{"compound": "rhombohedral RhO2H", "space_group": "R3m", "system": "compare: structure", "method": "RPBE", "RPBE equilibrium volume [Å³ per atom]": 9.86, "RPBE formation energy [eV per atom]": -0.683}